Formula & Symmetry & System & Method & Remark & Result & experiment \\
\hline
Fe5 Ge2 Si1 & No. 69 & - & DFT (PBEsol) & not the ground state & density of states within about 0.4 eV of the Fermi level 0.796 states/eV per atom; largest spin moment on one atom 2.751 μB & - \\
CrCo2 & Cmcm & +1% biaxial strain in the (001) plane & optB86b-vdW & - & calculated band gap 0.00 eV & - \\
ZnSnSb2 & I-42d & +2.4% uniaxial strain along [110], other dimensions held & DFT (r2SCAN) & doubtful: the gap is so narrow that the bands may be crossed or inverted & calculated band gap 0.03 eV & unstrained ZnSnSb2 (chalcopyrite, I-42d): band gap 0.4 eV \\
Mo3Nb7 & C2/m & - & DFT (PBEsol) & - & volume 16.7 Å³/atom & - \\
AuS2Cl & C2221 & -0.5% uniaxial strain along [100] & DFT (r2SCAN) & - & calculated smallest direct gap 1.394 eV & - \\
Cr5 Rb1 S8 & No. 12 & - & PBEsol+DMFT & - & calculated band gap 0.95 eV & - \\
Co1 Ni1 P1 & No. 129 & - & hybrid DFT (HSE06) & doubtful: it includes the strain energy of another functional's geometry & energy of formation -0.37 eV/atom & - \\
C$_{10}$H$_{8}$BrN$_{3}$O$_{2}$ & No. 11 & -2% biaxial strain in the (001) plane & GW (G₀W₀@r2SCAN) & - & calculated band gap 4.76 eV & - \\